bare Pt(111) surface, one impact of a neutral 6.8 eV Xe atom, polar angle of incidence 45°, impact parameters of 1.31 Å and 1.61 Å with respect to two first-layer Pt atoms, surface temperature 0 K, depth counted downward from the top host atom by r²SCAN molecular dynamics (remark: one trajectory, not a mean) => depth of the impinging particle after 1.3 fs of simulation time -4.24 Å, depth of the impinging particle after 24 fs of simulation time -3.72 Å, depth of the impinging particle after 44.4 fs of simulation time -3.26 Å, depth of the impinging particle after 64.8 fs of simulation time -2.80 Å, depth of the impinging particle after 85.7 fs of simulation time -2.35 Å, depth of the impinging particle after 108.4 fs of simulation time -1.97 Å
F-passivated 2×1 Si(100) surface with each dimer atom capped by a single F, one impact of a neutral 25 eV Ar atom, incident along the normal, on a line that passes 1.31 Å from Si 2.5 Å below the top and 0.63 Å from Si 3.9 Å below the top, slab at 0 K, depths below the host's highest atom, negative above it by r²SCAN molecular dynamics (remark: one trajectory, not a mean) => depth of the impinging particle after 37.4 fs of simulation time -0.10 Å, depth of the impinging particle after 43.9 fs of simulation time 0.55 Å, depth of the impinging particle after 54.1 fs of simulation time 1.44 Å, depth of the impinging particle after 69.5 fs of simulation time 2.30 Å, depth of the impinging particle after 215.6 fs of simulation time 3.98 Å, depth of the impinging particle after 377.6 fs of simulation time 2.25 Å
bare W(100), one impact of a neutral 8 eV He atom, incident along the normal, on a line that passes 0.77 Å from W at the top and 1.23 Å from W 1.5 Å below the top, slab at 0 K, depths below the host's highest atom, negative above it by r²SCAN molecular dynamics (remark: one trajectory, not a mean) => depth of the impinging particle after 0.7 fs of simulation time -3.42 Å, depth of the impinging particle after 4 fs of simulation time -2.77 Å, depth of the impinging particle after 7.3 fs of simulation time -2.12 Å, depth of the impinging particle after 10.8 fs of simulation time -1.47 Å, depth of the impinging particle after 14.6 fs of simulation time -0.96 Å, depth of the impinging particle after 16 fs of simulation time -0.92 Å
bare monoclinic HfO2(-111), one impact of a neutral 50 eV Ar atom, incident along the normal, on a line that passes 0.80 Å from O 1.2 Å below the top and 1.59 Å from Hf 1.2 Å below the top, slab at 0 K, depths below the host's highest atom, negative above it by r²SCAN molecular dynamics (remark: one trajectory, not a mean) => depth of the impinging particle after 0.8 fs of simulation time -2.92 Å, depth of the impinging particle after 5 fs of simulation time -2.27 Å, depth of the impinging particle after 9.2 fs of simulation time -1.62 Å, depth of the impinging particle after 13.4 fs of simulation time -0.97 Å, depth of the impinging particle after 17.7 fs of simulation time -0.33 Å, depth of the impinging particle after 22.7 fs of simulation time 0.31 Å
graphite(0001), one impact of a neutral 14 eV Ar atom, incident at 45° from the normal, on a line that passes 1.90 Å from C at the top and 0.92 Å from C at the top, slab at 0 K, depths below the host's highest atom, negative above it by r²SCAN molecular dynamics (remark: one trajectory, not a mean) => depth of the impinging particle after 58.6 fs of simulation time -1.80 Å, depth of the impinging particle after 70.8 fs of simulation time -2.09 Å, depth of the impinging particle after 82.8 fs of simulation time -2.42 Å, depth of the impinging particle after 94.8 fs of simulation time -2.76 Å, depth of the impinging particle after 106.8 fs of simulation time -3.11 Å
rearranged form of amorphous SiO2 with F, one impact of a neutral 15 eV Ar atom, incident along the normal, aimed at a point 0.1 Å from the middle of the widest gap between the top atoms, on a line that passes 1.84 Å from F 0.5 Å below the top and 1.56 Å from O 1.2 Å below the top, slab at 0 K, depths below the host's highest atom, negative above it by r²SCAN molecular dynamics (remark: one trajectory, not a mean; a learned potential made the glass) => depth of the impinging particle after 522.5 fs of simulation time -1.50 Å
(100) face of Si0.5Ge0.5 with a dimer reconstruction of 2×1 periodicity and one chemisorbed chlorine per dimer atom, one impact of a neutral 25 eV Ar atom, projectile launched perpendicular to the surface, aimed to miss chlorine at height 1.9 Å by 1.58 Å and silicon at depth 2.5 Å by 1.82 Å, 0 K substrate, negative depths lie above the highest host atom by r²SCAN molecular dynamics (remark: one trajectory, not a mean) => depth of the impinging particle after 1.2 fs of simulation time -5.21 Å, depth of the impinging particle after 7.1 fs of simulation time -4.56 Å, depth of the impinging particle after 13 fs of simulation time -3.91 Å, depth of the impinging particle after 19.1 fs of simulation time -3.26 Å, depth of the impinging particle after 24.4 fs of simulation time -2.75 Å, depth of the impinging particle after 25.8 fs of simulation time -2.62 Å